According to PBEsol, tetragonal Cs1 Ge4 Ir4 Th1 (P4/nmm, tetragonal) has a formation energy of -0.54 eV/atom.